When Ag2 Ge1 S4 Sr1 in I222, #23 is calculated with PBEsol, the Hill shear modulus is 18.00 GPa, the polycrystalline Young's modulus (Hill) is 48.31 GPa, the polycrystalline Poisson's ratio ν (Hill average) is 0.342, the longitudinal sound speed in the polycrystalline material is 3.947 km s⁻¹ and the S-wave velocity of the polycrystalline material is 1.933 km s⁻¹.

We ran vdW-DF-C09 on a (0001)-oriented film of Fe6 Ge4 Mg1 (film thickness ~13 Å, plane indexed on the ordered lattice) and found that its net magnetization is 0.92 μB per atom.